DFT results

[DFT (PBE)] hexagonal B5 Cr2 (P-6m2): mass per unit volume = 4.92 g/cm³, energy above the convex hull of competing phases = 47 meV/atom, cohesive energy = 5.98 eV per atom, DOS at the Fermi level = 0.39 per eV per atom